First-principles data

## anatase titanium(IV) oxide in #141, Co_Ti defect, charge +1, spin 1, about Cs symmetry, nucleus: Ti with 6 O at 1.94 to 2.00 Å, 3.01 Å from the atom with the most spin
DD-PBE0 on HSE06 geometries results
remark: hardly checked against measurements for such a metal; a lower, rearranged state exists
isotropic ⁴⁷Ti hyperfine coupling a: -1.31 MHz
axial ⁴⁷Ti hyperfine coupling b (A∥ = a + 2b): -0.18 MHz

## monoclinic hafnium(IV) oxide in #14, W_i defect, net spin 1 μB at charge +5 and 0 μB at charge +4
DD-r2SCAN results
remark: the spin is unsure; an unsure charge correction
mass-weighted displacement ΔQ between the charge states (+5/+4): 1.92 amu^½ Å
largest displacement of an atom between the charge states (+5/+4): 0.09 Å

## gaseous BCl2(AsH3), name: (arsine)dichloroboron
binary-encounter-Bethe (BEB) theory on G0W0 levels//ωB97X-D3(BJ) results
remark: not checked against measurements
electron energy at the peak of the ionization cross section: 62 eV

## α-cristobalite SiO2(101) with 4.9 F per nm², N atom (bonded to 2 C and Hf; one of 3 alike) of intact adsorbed Hf(NEtMe)4, coverage 0.61 per nm²
r2SCAN ΔSCF on r2SCAN+rVV10 geometries results
remark: its lab check passed, but had no case like this
core-level N 1s binding energy (from the vacuum level of the adsorbate-free surface, calibrated to one measured line): 403.35 eV

## non-crystalline InGaZnO4 carrying 6.9 OH per nm² of surface, surface O atom (bonded to H and In, and to Pt of the adsorbate; level with the adsorbate-free surface's top heavy atom) beside intact adsorbed Pt(MeCp)Me3, coverage 0.86 per nm²
HSE06 ΔSCF on r2SCAN+rVV10 geometries results
remark: its lab check passed, but had no case like this; one small patch, and a learned potential made the glass; the surface is metastable, as it has a lower form; partly dissociated, with a bond stretched by over 18%; a bond of the surface opens
core-level O 1s binding energy (from the vacuum level of the adsorbate-free surface, calibrated to one measured line): 535.88 eV
core-level O 1s binding-energy shift (relative to the substrate's own line): 1.34 eV

## CCHC adsorbed on Ir(211) precovered with 5.5 O per nm², 1.09 nm² cell
rev-vdW-DF2 results
shortest bond from adsorbate C to surface Ir: 1.96 Å
longest C-C bond length within the adsorbate: 1.49 Å
C-H bond length within the adsorbate: 1.09 Å

## zero-bias junction of FE HfO2(001) (Pca2_1) with Ti-terminated TiN(111) on both sides, 8 cation planes thick, rock-salt TiN strained to fit the film, abrupt single-domain model, polarization counted from cubic fluorite, with 1/2 O added and 1/2 H added for each outermost cation at its top interface
RPBE on r2SCAN+rVV10 geometries results
remark: not checked against measurements; such voltages were far off in lab checks, mostly with the wrong sign
built-in voltage (top electron barrier minus bottom, at zero displacement field): -0.03 V

## Ta (elemental tantalum) in #229, kink in a ledge lying along [1-11] on the (110) surface plane, unreconstructed, from the vicinal (15 10 -3) surface with kinks 10.4 Å apart and terraces 9.1 Å wide, for the Ta atom with 7 neighbours within 3.41 Å
PBEsol results
outward displacement from the bulk site (normal to the vicinal surface): -0.34 Å
mean change in its bond lengths from the bulk: -5.1 %
centre of its occupied d states (relative to the Fermi level): -1.54 eV

## AlH(CH3)2(ads) → AlH(CH3)(ads) + CH3(ads) on RhAl(110) (Al/Rh termination, Al precoverage 15.8 nm⁻²), 1.01 nm² cell
harmonic transition-state theory on r2SCAN+rVV10//rev-vdW-DF2 results
remark: the same calculation in rev-vdW-DF2 missed its lab check on clean surfaces' barriers; the surface itself rearranges; an adsorbed state may be short-lived
log10 of the backward rate constant in s⁻¹ (300 °C, per site at unit coverages): 10.9

## elementary step SiH2I2(ads) → SiHI2(ads) + H(ads) on CH2CHCH2-precovered (2.9 nm⁻²) δ-Ni2Si(100) with Ni termination, indexed in the b < a < c setting, 1.05 nm² cell
harmonic transition-state theory on optB88-vdW//rev-vdW-DF2 results
remark: the same calculation in rev-vdW-DF2 missed its lab check on clean surfaces' barriers; the layer rearranges into a higher form than its reference, and a lower one may exist; it may split as it lands
log10 of the forward rate constant in s⁻¹ (200 °C): 12.7
log10 of the forward rate constant in s⁻¹ (300 °C): 12.8
log10 of the forward rate constant in s⁻¹ (400 °C): 12.8

## amorphous oxide of Ga and Zn in the atomic ratio 5:1, Ga atom (bonded to 4 O; 3.74 Å from the defect) at interstitial H (charge -1; as a hydroxyl; nearest metals Ga at 2.5 Å, Ga at 2.8 Å, Ga at 2.8 Å, Ga at 2.8 Å and Zn at 3.2 Å)
LAK on r2SCAN geometries results
remark: such values missed their lab check; a learned potential made the glass; metals trap two of the electrons
quadrupole coupling C_Q of ⁷¹Ga: -28.9 MHz

## sapphire (aluminum(III) oxide), O_i–Y_Al center, charge +1, spin 1/2, about C1 symmetry, nucleus: O with 4 Al at 1.86 to 2.03 Å, 2.33 Å from the atom with the most spin
r2SCAN on HSE06 geometries results
remark: in a test radical the isotropic part was over 25% off the all-electron value
isotropic ¹⁷O hyperfine coupling a: -26.6 MHz
axial ¹⁷O hyperfine coupling b (A∥ = a + 2b): -20.6 MHz